Simulation summary

## MnCo4Al5 (P4/mmm), +1.5% [100] uniaxial strain, lateral dimensions fixed
r2SCAN results
remark: doubtful
net spin moment: 0.20 Bohr magnetons per atom

## USSe (Pnma), +0.5% uniaxial strain along [100]
rVV10 results
DOS within ~0.4 eV of EF: 1.403 states/eV per atom
spin polarisation near the Fermi level: 97.00 %
largest atomic spin magnetic moment: 1.919 μ_B